DFT results

P_C at a triple Shockley stacking fault (3SSF) of type (5,3) on (0001) in SiC in P6_3mc (4H, Zhdanov sequence running toward the Si face, q = +1, with respect to the same defect at the bulk cubic site on the polar fault's low-energy side) was studied in PBEsol on rescaled r2SCAN geometries (VASP) (remark: not checked against measurements; uncertain by about 0.01 eV from the potential step across the fault), where its E_site at d = 0.9 Å from the fault center (cation-face side, cubic layer) equals 0.224 eV, its site energy E_site in cubic (ABC) stacking at a distance of 1.6 Å from the central plane of the fault in the anion-face direction equals 0.170 eV and its site energy E_site in cubic (ABC) stacking at a distance of 4.1 Å from the central plane of the fault in the anion-face direction equals 0.107 eV.